{"compound": "indium(III) nitride", "system": "substitutional carbon impurity at the indium site, charge state +1, C relaxed off-center", "method": "PBEsol", "remark": "from a small supercell, whose images affect the defect strongly", "C–N distance for the 3 nearest N atoms among the neighbors of C and of its initial site [Å]": 1.41, "4th shortest C···N contact distance among N atoms adjacent to C or to its initial position [Å]": 3.03}